GeSi2 (space group P-3m1)
functional: WC
calculated direct gap Eg,dir: 1.182 eV

wurtzite cadmium selenide, +1% biaxial strain in (10-10), no Poisson relaxation
functional: r2SCAN0
calculated direct gap Eg,dir: 2.406 eV
experiment: unstrained CdSe (α, P63mc): band gap 1.74 eV (298 K)